Calculated properties

Task: estimate the PBEsol result for Ga at the (112̄1)[11̄00] symmetric tilt grain boundary of hcp Ru (1 solute atom per 0.84 nm²) (remark: the same calculation in r2SCAN missed its lab check).
Answer: segregation energy at the most stable site, relative to a substitutional site in bulk Ru (negative = favorable segregation) -0.65 eV

Task: estimate the r2SCAN result for held-flat layered hexagonal Al₀.₇₅Sc₀.₂₅N with 6.25% O substituting on the anion sublattice and 2.08% charge-compensating vacancies on the cation sublattice (lattice-matched in plane to wurtzite (0001), biaxially strained by +2%, one SQS supercell (Al₃₅Sc₁₂N₄₅O₃)) (remark: not checked against measurements).
Answer: unit-cell parameter a 3.289 angstrom and lattice constant c 4.383 angstrom

Task: estimate the ωB97M-V/SMD//B3LYP-D4 with no outer waters result for the aqueous [Cd(C₆H₆O₇)(H₂O)₃] complex (distorted octahedral, singlet, ligand bound by 1 alcohol OH and 2 carboxyl O, protonated at carboxyl O and coordinated alcohol O; ligand, in any protonation state: citrate).
Answer: min. Wiberg BO for Cd–O(carboxyl) 0.11, WBI_max for Cd–O(carboxyl) 0.13, Cd–ligand alcohol OH Wiberg bond index 0.08 and Cd–OH₂ bond order (Wiberg) 0.11

Task: estimate the r2SCAN+rVV10 result for a free-standing (211) film of 5 cation layers cut from antipolar orthorhombic (Pbca) HfO2 (indexed on a 10.0 × 5.2 × 5.0 Å cell, at +1.5% biaxial strain, bare) (remark: not checked against measurements; it may have no barrier to the lower form; only metastable).
Answer: surface formation energy (mean of both faces, relative to the equally strained crystal) 1.70 J/m², formation energy from unstrained monoclinic (P21/c) bulk 533.4 meV per cation, energy relative to the most stable structure found for this film 14 meV per cation and magnitude of the vacuum-level offset between the two faces 0.00 eV

Task: estimate the r2SCAN result for a-SiOₓ, x = 1.75, with a single Co interstitial (charge state +1, ground-state site in each structural model, averaged over models) (remark: the glass is a bond-switching model).
Answer: total spin moment of the cell 2 Bohr magnetons

Q: What does PBEsol give for a single Mg adatom on α-cristobalite SiO2(101) with 4.9 single silanols per nm² (no chemical reaction with the support) (remark: the same calculation in r2SCAN+rVV10 missed its lab check)?
A: The energy required to remove the adatom from the surface to vacuum as a free atom is 0.19 eV.

Q: What does r2SCAN+rVV10 give for one F atom on free-standing graphene with a divacancy rebuilt as three pentagons and three heptagons (remark: r2SCAN+rVV10 missed the one such barrier measured; bonds of the sheet break open; the atom probably desorbs more easily than it passes)?
A: The barrier height for translocation through the sheet starting from where it lands is 4.29 eV.

Task: estimate the r2SCAN+rVV10 result for the reaction Hf-O + HCl → Hf-Cl + H-O of one molecule with one Hf-O bond in amorphous HfAl2O5 (at one 2.27 Å bond picked as typical, with the attacked Hf bonded to 7 O, and the leaving O to 3 Al and 1 Hf at angles of 79°, 100° and 125° to the bond, in the product) (remark: a learned potential made the glass; other bonds change too; the molecule falls apart with no barrier).
Answer: r(Hf_attacked–O_leaving) 3.40 angstrom, Hf(attacked)–Cl(molecule) distance 2.56 angstrom, distance between the attacking molecule's chlorine and the transferring hydrogen 2.92 angstrom and d(O_leaving–H_transferred) 0.99 angstrom

Q: What does r2SCAN+rVV10//rev-vdW-DF2 give for MoO₂Cl* ⟶ MoOCl* + O* on a 8.9 nm⁻² O-precovered, Si-terminated Mo₃Si(110) surface (A = 1.35 nm²) (remark: the same calculation in rev-vdW-DF2 missed its lab check on clean surfaces' barriers; the surface itself rearranges; the layer rearranges into a higher form than its reference, and a lower one may exist; the layer has a lower arrangement that the search missed; the barrier may be far too high, as the path may not begin at the reactant's lowest pose)?
A: The activation energy (E_a) relative to the adsorbed reactant state is 0.58 eV.

Q: What does r2SCAN+rVV10 give for GaN(10-10), with one F on each top Ga and one H on each top N, after adsorbing 2.0 HF per nm² (0.99 nm² cell) (remark: from a provisional projection)?
A: The F-H ICOHP (avg.), added F attached to 1 H is -9.22 eV and the average covalent bond order ICOBI between F and H for newly added F bonded to 1 H is 0.65.

Task: estimate the transition-state theory with Eckart tunneling on r2SCAN-D4//ωB97X-D3(BJ) result for the gas-phase oxidative addition Pt(CH3)2(cod) + HBr → PtH(CH3)2(cod)Br (cod: 1,5-cyclooctadiene) (remark: the same calculation in ωB97M-V missed its lab check on rates; may be far slower at low pressure).
Answer: log10(k_∞/cm³ molecule⁻¹ s⁻¹) at 100 °C -21.6, log10(k_∞/cm³ molecule⁻¹ s⁻¹) at 200 °C -19.9, log10(k_∞/cm³ molecule⁻¹ s⁻¹) at 300 °C -18.8 and log10(k_∞/cm³ molecule⁻¹ s⁻¹) at 400 °C -18.0

Task: estimate the HSE06 band edges on the r2SCAN+rVV10 line-up result for an MFM capacitor at V = 0 (film: Pca21 ZrO₂ (001), both electrodes: MoN (0001) with Mo termination) (single-domain film of 8 cation layers, sharp interfaces, MoN (NiAs structure) strained to the film lattice, P relative to cubic fluorite) (remark: this method missed its lab check; the electrode is strained by up to 7.6%).
Answer: E_C − E_F at the interface that the polarisation points away from 1.53 eV, Φ_n (P pointing toward the interface) 2.45 eV, hole Schottky barrier height with polarization pointing away from the interface 4.02 eV and hole Schottky barrier height with polarization pointing toward the interface 3.10 eV

Task: estimate the r2SCAN result for an O atom (bonded to 1 In, 2 Ga and 1 Zn; 3.58 Å from the defect) at an O vacancy (charge +2; the missing O was bonded to 2 Ga and 1 Zn; nearest metals Zn at 2.1 Å, Ga at 2.4 Å, Zn at 2.9 Å, Ga at 2.9 Å and In at 3.1 Å) in amorphous-phase InGaZnO₄ (remark: not checked against measurements; a learned potential made the glass; without the cell's charged background, about 0.2 eV higher per unit of positive charge; with the core hole its sign may differ).
Answer: initial-state oxygen 1s core-electron binding energy minus its mean value in the film without defects 0.42 eV and initial-state ΔBE(O 1s) vs. the same atom without the defect 0.10 eV

Q: What does r2SCAN give for a Zn atom (bonded to 4 O; 3.43 Å from the defect) at interstitial H (charge -1; as H on metal; nearest metals Zn at 1.8 Å, In at 2.0 Å, Zn at 2.6 Å, Ga at 2.8 Å and Ga at 2.9 Å) in amorphous In-Ga-Zn-O (In:Ga:Zn = 1:3:2) (remark: not checked against measurements; a learned potential made the glass; usually not the lowest form at this charge; without the cell's charged background, about 0.2 eV higher per unit of positive charge; with the core hole its sign may differ)?
A: The initial-state zinc 1s core-electron binding energy minus its mean value in the film without defects is -0.01 eV and the initial-state ΔBE(Zn 1s) vs. the same atom without the defect is -0.17 eV.

Q: What does HSE06-D3(BJ)//r2SCAN+rVV10 give for the reaction Sn* + 4 F* + 3 CH3COOH(g) → Sn vacancy + SnF(CH3COO)3(g) + 3 HF(g) at a top Sn atom (originally bonded to 6 F) on SnF₄(001) facet (cell area 1.65 nm²) (remark: r2SCAN+rVV10 missed its lab check on which materials etch)?
A: The overall ΔE per removed atom is 3.42 eV.

Q: What does r2SCAN give for a-In-Zn-O (In:Zn = 1:3) containing an H_i defect (+1 charge state, OH with O bonded to Zn×3 (2.06/2.07/2.12 Å), d(H···O) = 2.0 Å to the next O) (remark: a learned potential made the glass; this method's wavenumbers just missed their lab check)?
A: The harmonic O–H bond-stretching wavenumber is 3632 cm⁻¹, the R_O-H is 0.972 angstrom and the H Bader charge is 0.58 e.

Q: What does HSE06 give for interstitial H near the interface of GeO2 on Ge(110) (1.8 Å into the amorphous GeO2 from interface 2, bonded to 1 O at charge +1, bonded to 1 O at charge -1) (remark: one site in one model; a metastable level; the H stays a proton, with its electrons on the stack's own atoms; this method missed its lab check)?
A: The (0/-1) charge transition level above the Ge VBM is 0.56 eV, the E_C − E_t (0/-1, Ge) is 0.11 eV, the defect level (0/-1) above E_V of a-GeO₂ is 3.94 eV and the energy from the 0/-1 transition level up to the amorphous GeO₂ CBM is 1.25 eV.

Q: What does r2SCAN ΔSCF on r2SCAN+rVV10 geometries give for an O atom (bonded to C, and to Ga of the surface; accepting an H bond from O) of intact adsorbed hexafluoroacetylacetone (enol) on bare (010) face of beta-Ga₂O₃ (θ = 0.73 nm⁻²) (remark: its lab check passed, but had no case like this; the surface is metastable, as it has a lower form; at best metastable, as a reacted form is lower; a bond of the surface opens)?
A: The O 1s BE (vs. E_vac of the adsorbate-free surface, one-point calibration to experiment) is 538.35 eV, the XPS chemical shift of O 1s from the substrate component is 2.01 eV, the initial-state part of BE(O 1s) − BE(substrate O 1s) is 1.40 eV and the final-state contribution to the O 1s core-level shift relative to the substrate peak is 0.61 eV.

Task: estimate the rev-vdW-DF2 with HSE06 band edges result for interstitial Co in PbZrO3 (Pbam) (with the pure elements as reservoirs) (remark: a lower state may be missing; not checked against measurements).
Answer: formation energy (E_F = E_g/2) 1.67 eV and stable charge state q at midgap E_F 2 e

Q: What does PBE0-D3(BJ)/SMD//B3LYP-D4 give for the aqueous-phase attack of the H₂PO₄⁻ ion that cleaves the Si–N bond of Si(NH₂)(OH)₂-NH₂ (a cluster representing silicon nitride) (associative attack at 1 molar etchant, with 3 more water molecules included explicitly) (remark: this method missed its lab check; the change with temperature is unreliable; ωB97M-V's Si-N barriers are far below those from measured etch rates)?
A: The log10 of the Eyring rate constant per bond (s⁻¹) at 80 °C and 1 M etchant is 7.7 and the log10 of the Eyring rate constant per bond (s⁻¹) at 160 °C and 1 M etchant is 6.9.

Task: estimate the LC-ωPBE-D3(BJ)/SMD//B3LYP-D4 result for B-O bond cleavage in B(OH)₂-OSi(OH)₃ (a borosilicate glass cluster model) by F⁻ in aqueous solution (associative attack at 1 molar etchant, with 4 more water molecules included explicitly) (remark: this method missed its lab check).
Answer: Gibbs free energy of the reactant complex relative to the separated reactants at 25 °C 10.4 kJ mol⁻¹, activation free energy from the separated reactants to the first transition state (B–F bond formation) at 25 °C 23.7 kJ mol⁻¹, ΔG(separated reactants → intermediate adduct) at 25 °C -8.0 kJ mol⁻¹, ΔG of TS2 vs. separated reactants (B–O cleavage, 25 °C) 61.3 kJ mol⁻¹ and Gibbs free energy of the product complex relative to the separated reactants at 25 °C 3.4 kJ mol⁻¹

Q: What does r2SCAN give for Si on Ga's site with added H near the interface of Si3N4 on the polar faces of GaN (3.3 Å into the GaN from interface 1, the Ga face, (0001), of GaN against Si3N4) (remark: one site in one model; the passivant doesn't stay bonded at the defect; its depth differs with its charge; the same calculation in HSE06 missed its lab check)?
A: The +2/+1 CTL relative to the GaN VBM is 1.87 eV and the +1/0 CTL relative to the GaN VBM is 2.22 eV.

Q: What does transition-state theory on RPBE//r2SCAN+rVV10 give for the reaction S-H* + Si2Cl6 → S-Si(SiCl3)Cl2* + HCl (first ligand exchange; SiCl3 = trichlorosilyl) on Ge(100)-(2×1) with one SH and one H per dimer, all SH on the same side of the dimer row (surface supercell of 1.28 nm²) (remark: r2SCAN+rVV10 missed its lab check on barriers)?
A: The log10 r (r in s⁻¹ per free site), from the gas phase at 1 Torr and 100 °C is -30.1, the log10 r (r in s⁻¹ per free site), from the gas phase at 1 Torr and 200 °C is -23.8, the log10 r (r in s⁻¹ per free site), from the gas phase at 1 Torr and 300 °C is -19.7 and the log10 r (r in s⁻¹ per free site), from the gas phase at 1 Torr and 400 °C is -16.8.

Q: What does r2SCAN+rVV10 with HSE06 band edges give for Cu replacing Pb in galena (PbS) (Fm3̄m) (at the chemical-potential limit giving the lowest formation energy, Δμ(Cu) = -0.21 eV, Δμ(Pb) = -0.97 eV (elemental references)) (remark: not checked against measurements)?
A: The E_form at the VBM (q = -1) is 0.88 eV and the formation energy (E_F = E_g/2) is 0.48 eV.

Q: What does LC-ωPBE-D3(BJ)/SMD//B3LYP-D4 with no outer waters and a literature proton hydration energy give for the dissociation of [Cu(NO₃)(H₂O)₅]⁺ into [Cu(NO₃)(OH)(H₂O)₄] and H⁺ in aqueous solution (ligand, in any protonation state: nitrate) (remark: the same calculation in ωB97M-V/SMD missed its lab check; the method's mean absolute error on like measurements is 4.1 log units)?
A: The pK_a at 25 °C is 7.7.

Task: estimate the r2SCAN result for an H atom (neighbours Zn at 1.67 Å (which has 3 O), In at 1.84 Å (5 O); nearest O at 2.46 and 2.65 Å) at an O vacancy with one H 2.7 Å away (charge -1; as H on metal; the missing O was bonded to 1 In and 3 Zn; the metals nearest to the vacant site are Zn at 1.6 Å, Zn at 1.8 Å, In at 2.0 Å, Zn at 2.2 Å and Zn at 3.1 Å) in amorphous In-Ga-Zn-O (In:Ga:Zn = 5:1:6) (remark: such values missed their lab check, which had only other elements; a learned potential made the glass; it may ionize in a larger cell; metals trap two of the electrons, and in HSE06 such forms are almost never as stable as charge +1).
Answer: quadrupolar coupling C_Q(²H) 0.076 MHz and η_Q 0.22

Task: estimate the r2SCAN on HSE06 geometries result for Ir replacing Zr in monoclinic ZrO₂ (charge +2, spin 3/2, about C1 symmetry, nucleus: O with 1 Ir at 1.87 Å and 2 Zr at 2.34 to 2.40 Å, 1.87 Å from the atom with the most spin) (remark: in a test radical the isotropic part was over 25% off the all-electron value).
Answer: ¹⁷O isotropic hyperfine coupling constant -15.9 MHz and anisotropic part b of the ¹⁷O hyperfine interaction (A∥ = a_iso + 2b) 10.3 MHz

Q: What does DD-RSH-CAM give for Re on In's site in InAl3P4 (P-43m) (an ordered alloy)?
A: The d_NN(Re–P) at q = +2 is 2.30 angstrom, the Re displacement from the ideal lattice site, charge state +2 is 0.02 angstrom, the d_NN(Re–P) at q = +1 is 2.31 angstrom, the Re displacement from the ideal lattice site, charge state +1 is 0.01 angstrom, the d_NN(Re–P) at q = 0 is 2.31 angstrom and the Re displacement from the ideal lattice site, charge state 0 is 0.00 angstrom.

Q: What does r2SCAN on HSE06 geometries give for F on O's site next to Ga on Hf's site in HfZrO4 (Pc) (polar orthorhombic phase, Hf and Zr in alternate (001) planes, charge -1, spin 1/2, on the O site with 2 Hf and 1 Zr at a mean 2.11 Å, about C1 symmetry, nucleus: Zr with 7 O at 2.01 to 2.30 Å, 3.45 Å from the atom with the most spin) (remark: this charge is never the stable one; the sign means little, as η is near 1)?
A: The quadrupole interaction constant eQV_zz/h for zirconium-91 is 25.2 MHz.

Task: estimate the CCSD(T)//ωB97X-D3(BJ) result for the gas-phase dissociation Zr(NH2)3(NMe2) → Zr(NH2)3 + NMe2 (remark: not checked against measurements).
Answer: BDE at 0 K 3.82 eV

Q: What does LAK on r2SCAN geometries give for an O atom (bonded to 1 In and 2 Ga; 2.35 Å from the defect) at an O vacancy holding two H (charge 0; as two H on metals; the missing O was bonded to 1 In and 2 Ga; nearest metals Ga at 2.0 Å, Ga at 2.2 Å, In at 2.3 Å, Ga at 2.8 Å and Ga at 3.5 Å) in amorphous indium-gallium oxide (1:2 In:Ga) (remark: such values missed their lab check; a learned potential made the glass; the sign means little, as η is near 1)?
A: The C_Q(¹⁷O) is 4.54 MHz.

Task: estimate the optB88-vdW on rev-vdW-DF2 geometries result for an ordered monolayer of the amine C18H39N (R-NH2 → RNH2*, R = octadecyl) on bare AlN(10-10) (remark: this kind of calculation missed its lab check; at one density or more, protons moved, so the layer isn't quite the equation's product).
Answer: energetically most favorable coverage on a per-molecule basis (out of 2.59, 3.24 and 4.32) 2.59 molecules/nm²